First-principles data

G0W0@ωB97X-D3(BJ)//ωB97X-D3(BJ) run on gaseous WCl5(NEtMe), name: pentachloro(ethylmethylamido)tungsten (remark: not checked against measurements) finished: binding energy of occupied level 19 (counted from the highest, with levels of like energy grouped) = 20.5 eV, binding energy of occupied level 20 (counted from the highest, with levels of like energy grouped) = 22.7 eV, binding energy of occupied level 21 (counted from the highest, with levels of like energy grouped) = 24.3 eV, binding energy of occupied level 22 (counted from the highest, with levels of like energy grouped) = 24.7 eV, binding energy of occupied level 23 (counted from the highest, with levels of like energy grouped) = 24.7 eV, binding energy of occupied level 24 (counted from the highest, with levels of like energy grouped) = 25.3 eV